We ran DFT (PBE) on Al11Ni2TaTi2 (P4mm) and found that its calculated electronic band gap is 0.00 eV.

When InGa2N3 (Cm) is calculated with GLLB-SC, the calculated electronic band gap is 1.50 eV.